DFT results

According to DFT-r2SCAN, Ag2 Al1 Ga1 Sc4(101) surface (P4/mmm, No. 123) has a vacuum work function of 3.2 eV.

At the DFT-r2SCAN level, Ca1 Ge2 Rh3(101) surface (Imma, No. 74) shows a vacuum work function of 4.5 eV.

According to DFT-r2SCAN, N10 Zr9(0001) surface (P6_3/mmc, No. 194) has a vacuum work function of 5.6 eV.

According to DFT-r2SCAN, B4 Cr3(150) surface (Immm, No. 71) has a vacuum work function of 4.9 eV. As measured, B4 Cr3 (Immm) has a work function of 3.1 eV (thermionic emission).

At the DFT-r2SCAN level, B1 O1 Sc2(101) surface (Cmcm, No. 63) shows a vacuum work function of 2.8 eV.

According to DFT-r2SCAN, Heusler HoPd2Sn(331) surface has a vacuum work function of 4.0 eV.

According to r2SCAN+rVV10, Cs1 Ga1 In2 Te3 Th3(001) surface (Immm, No. 71) has a vacuum work function of 0.8 eV.

According to DFT-r2SCAN, C1 Mo1 W1(110) surface (P2_1/c, No. 14) has a vacuum work function of 4.0 eV.